RbSbO2 (C2/c) | r²SCAN+rVV10 | magnetic moment: 0.0 μB/atom
HoPtSn (P-62m) | r²SCAN (remark: 4f moments left out) | magnetic moment: 0.0 μB/atom